1. Si0.5Ge0.5(100)(2×1) with one Cl per dimer atom, after Cl-to-F exchange of 6.5 Cl/nm², removal of one surface atom as SiF3(g), surface area of 1.23 nm² per cell: RPBE//r²SCAN+rVV10 (remark: not checked against measurements; a rebuilt layer, which a real surface needn't reach; an upper bound; one random arrangement of the alloy) removal energy (at the easiest site found, with any ligands taken from the surface) 2.45 eV
2. Si(100)-(2×1), with one H on each dimer atom, after replacing 0.8 H per nm² by I, removal of one surface atom as SiI(g), 1.18 nm² cell: r²SCAN+rVV10 (remark: not checked against measurements; an upper bound) removal energy (at the easiest site found, with any ligands taken from the surface) 6.37 eV
3. initially clean MgO(100) with 2.8 adsorbed HBr molecules per nm², removal of one surface atom as H2O(g), surface area of 1.41 nm² per cell: HSE06//r²SCAN+rVV10 (remark: not checked against measurements; a rebuilt layer, which a real surface needn't reach; an upper bound) removal energy (at the easiest site found, with any ligands taken from the surface) 1.68 eV
4. Br-covered Cu(110) at a coverage of 11.2 Br atoms/nm², starting from the clean surface, removal of one surface atom as CuBr2(g), surface area of 0.72 nm² per cell: rev-vdW-DF2//r²SCAN+rVV10 (remark: not checked against measurements; a rebuilt layer, which a real surface needn't reach; an upper bound) removal energy (at the easiest site found, with any ligands taken from the surface) 1.47 eV
5. HCl-exposed a-HfO2 (initially 6.7 OH/nm²), HCl uptake 6.7 nm⁻², removal of one surface atom as HfCl4(g), surface area of 1.20 nm² per cell: HSE06//r²SCAN+rVV10 (remark: not checked against measurements; a rebuilt layer, which a real surface needn't reach; an upper bound; one patch of a glass that a learned potential made) removal energy (at the easiest site found, with any ligands taken from the surface) 1.80 eV
6. F-covered Al(110) at a coverage of 6.7 F atoms/nm², starting from the clean surface, removal of one surface atom as AlF3(g), surface area of 0.90 nm² per cell: r²SCAN+rVV10 (remark: not checked against measurements; a rebuilt layer, which a real surface needn't reach; an upper bound) removal energy (at the easiest site found, with any ligands taken from the surface) 2.74 eV
7. initially clean α-Al2O3(0001) surface after adsorption of 10.2 HF molecules per nm², removal of one surface atom as H2O(g), surface area of 1.37 nm² per cell: r²SCAN+rVV10 (remark: not checked against measurements; a rebuilt layer, which a real surface needn't reach; an upper bound) removal energy (at the easiest site found, with any ligands taken from the surface) 1.25 eV
8. fluorinated wurtzite ZnO(0001), with 5.6 bridging F per nm², after replacing 2.8 O per nm² by 2 F each, removal of one surface atom as ZnF2(g), 1.08 nm² cell: rev-vdW-DF2//r²SCAN+rVV10 (remark: not checked against measurements; a rebuilt layer, which a real surface needn't reach; an upper bound; the polar slab has an unscreened field) removal energy (at the easiest site found, with any ligands taken from the surface) 3.28 eV
9. initially bare InP(110), after adsorbing 2.7 H per nm², removal of one surface atom as InH3(g), 1.47 nm² cell: rev-vdW-DF2//r²SCAN+rVV10 (remark: not checked against measurements; an upper bound) removal energy (at the easiest site found, with any ligands taken from the surface) 3.23 eV
10. initially bare Ge(100), with buckled dimers (p(2×2)), after adsorbing 4.7 HBr per nm², removal of one surface atom as GeHBr(g), 1.28 nm² cell: RPBE//r²SCAN+rVV10 (remark: not checked against measurements; a rebuilt layer, which a real surface needn't reach; an upper bound) removal energy (at the easiest site found, with any ligands taken from the surface) 1.64 eV